First-principles data

HSE06 gives SrMg3Cu (P21/m) a calculated band gap of 0.00 eV.